Crystal, Space group, Method, Lowest zone-center optical phonon frequency (negative if imaginary) [cm-1]
tetragonal ordered ZnSe₀.₄Te₀.₆, I4̄m2, DFT (PBEsol), 42.21
rhombohedral V₃S₂, R32, DFT (PBE), 165.9